DFT results

Compound	Symmetry	Case	Method	Remark	Density of electronic states g(E) within roughly 0.4 eV on either side of the Fermi level [states/eV per atom]
MoSrF6	Fm-3m, cubic	neutral missing Sr atom (v_Sr), simulation box of 32 atoms	r2SCAN+rVV10	doubtful: the average over energy may be far from the value at the Fermi level itself, and can even change the other way	0.393
cubic perovskite BaMoO3	Pm-3m	As substituting for O, 1 in 24	DFT-r2SCAN	-	0.386